{"formula": "wurtzite GaN", "sg": "P6₃mc, no. 186", "case": "nearest-neighbor In(Ga)–Li(Ga) pair, charge -2, Cs symmetry, local vibrational mode: the 8th highest of 9, in a phonon gap", "xc": "r2SCAN", "mode kinetic energy fraction on the defect Li": 0.30, "fractional contribution to the kinetic energy of the mode from one nitrogen atom located 1.99 Å from the defect lithium": 0.24, "fractional contribution to the kinetic energy of the mode from one nitrogen atom located 2.03 Å from the defect lithium": 0.14, "kinetic energy distribution (KED) fraction for one indium atom in the vicinity of the defect": 0.03, "angle between the c axis and the displacement of the defect Li atom [°]": 88}
{"formula": "zinc-blende InP", "case": "nearest-neighbor N(P)–O(P) pair, charge +1, Cs symmetry, local vibrational mode: the 3rd highest of 6, shared by the defect's N and O", "xc": "r2SCAN", "remark": "the structure may be metastable in r2SCAN", "mode kinetic energy fraction on the defect N": 0.60, "mode kinetic energy fraction on the defect O": 0.32, "tilt of the defect N atom's oscillation direction away from ⟨111⟩ [°]": 3}
{"formula": "wurtzite AlN", "case": "nearest-neighbor B(Al)–V(N) pair, charge -1, C1 symmetry, local vibrational mode: the only one, mostly of atoms other than the defect's B, in a phonon gap", "xc": "r2SCAN", "kinetic energy distribution (KED) fraction for the more strongly contributing of 2 N atoms located 1.54 Å from the defect B": 0.32, "mode kinetic energy fraction on the defect B": 0.10, "proportion of the vibrational mode's kinetic energy carried by an N neighbour 1.54 Å away from the B of the defect (lesser share of 2 such neighbours)": 0.07, "fractional contribution to the kinetic energy of the mode from one aluminum atom located 2.38 Å from the defect boron": 0.06, "fractional contribution to the kinetic energy of the mode from one aluminum atom located 2.31 Å from the defect boron": 0.02}
{"formula": "4H-SiC", "case": "nearest-neighbor Ti(Si)–Fᵢ pair, 4H polytype, charge +1, nearly C3v symmetry, local vibrational mode: the only one, mainly a stretch of C-F", "xc": "r2SCAN", "remark": "may lie within the host's longitudinal optical band", "mode kinetic energy fraction on the defect F": 0.50, "fractional contribution to the mode kinetic energy from a C neighbour 1.44 Å away from the F of the defect": 0.34, "angle between the c axis and the displacement of the defect F atom [°]": 1}
{"formula": "wurtzite ZnO", "case": "nearest-neighbor Cu(Zn)–S(O) pair, charge +2, C1 symmetry, local vibrational mode: the 2nd highest of 3 found about its light atoms, in a phonon gap", "xc": "r2SCAN", "mode kinetic energy fraction on the defect S": 0.68, "fractional contribution to the mode kinetic energy from a Zn neighbour 2.36 Å away from the S of the defect": 0.06, "fractional contribution to the kinetic energy of the mode from one oxygen atom located 1.66 Å from the defect sulfur": 0.06, "fractional contribution to the mode kinetic energy from a Zn neighbour 2.38 Å away from the S of the defect": 0.04, "normalised kinetic energy distribution (KED) weight of the Zn atom contributing more to the mode out of 2 nearby": 0.03, "fraction of the mode's kinetic energy on a nearby Zn atom (smaller contribution of 2 such atoms)": 0.02}
{"formula": "zinc-blende AlAs", "sg": "F-43m", "case": "C on As's site next to Te on As's site, charge 0, Cs symmetry, local vibrational mode: the 13th highest of 13 found about its light atoms, mostly of atoms other than the defect's C, in a phonon gap", "xc": "r2SCAN", "remark": "further local modes may be missing", "fractional contribution to the kinetic energy of the mode from one aluminum atom located 2.00 Å from the defect carbon": 0.53, "fractional contribution to the kinetic energy of the mode from one aluminum atom located 2.03 Å from the defect carbon": 0.08, "kinetic energy distribution (KED) fraction for one tellurium atom in the vicinity of the defect": 0.06, "mode kinetic energy fraction on the defect C": 0.05}